crystal	space group	case	functional	E<sub>vac</sub> − E<sub>F</sub> [eV]
germanium carbide	P2/m	freestanding sheet, 3 layers	r2SCAN+D3(BJ)	4.4
intermetallic YRu<sub>4</sub>Sn<sub>6</sub> (0 0 1)	I-42m	9.8 Å film	r2SCAN meta-GGA	4.8
intermetallic TaNbCrRu (1 1 0)	P4mm	6.6 Å film	r2SCAN meta-GGA	4.5
orthorhombic Ta2NbWRu2	Cmmm	(100)-oriented surface, 4.4 Å thick film	HISS	4.5